Computed values

Crystal  Space group  Case  Method  Remark  Result
Ag3 Hg1 O12 Ru4  R3, no. 146  -  DFT (r2SCAN)  -  atomic volume 13 Å^3/atom
Ag3 Li1 O12 Ta4  R3, no. 146  (01-12) surface  DFT (r2SCAN)  -  surface energy 1.1 J/m2
Bi1 Pr4 Pt2 Y1  I4/mcm, no. 140  -  DFT (r2SCAN)  4f levels left out  theoretical bandgap 0.0 eV
Ag2 Al1 Ti2  I4/mmm, no. 139  neutral Ti-site vacancy (V_Ti)  DFT (r2SCAN)  -  total magnetic moment change ΔM upon vacancy formation 3.16 Bohr magnetons